First-principles data

formula & symmetry & method & mean distance from Si to its 8 nearest neighbours [Å] & mean distance from Ge to its 8 nearest neighbours [Å] \\
\hline
GePt$_{4}$Si$_{3}$ & No. 6 & PBE & 2.648 & 2.689 \\